Computed values

## Mo (molybdenum), (110) facet, 6.7 Å slab
r2SCAN results
average nearest-neighbor distance ⟨d_NN⟩: 2.662 angstrom
film thickness (nucleus to nucleus): 4.291 angstrom
minimum interatomic distance: 2.662 angstrom